First-principles data

We ran rev-vdW-DF2 on an ordered monolayer of the thiol C8H18S (R-SH → RS* + H*, R = octyl, H* on a surface anion) on clean alpha-Al2O3 (0001) (remark: not checked against measurements; a small difference, which magnifies errors) and found that its reaction energy per additional molecule as coverage goes from 2.56 to 3.41 nm⁻² (negative if favourable) is -1.7 eV and its reaction energy per additional molecule as coverage goes from 3.41 to 5.11 nm⁻² (negative if favourable) is -2.0 eV.
When an inhibitor layer of p-toluidine (bound by toluidine → C7H8N* + ½ H2) on bare Cu(111) (1.48 nm² cell) is calculated with optB88-vdW//r2SCAN+rVV10 (remark: r2SCAN+rVV10 missed its lab check on layers' densities and losses), the reaction energy per additional molecule on increasing the coverage from 4 to 4.7 nm⁻² is -0.06 eV.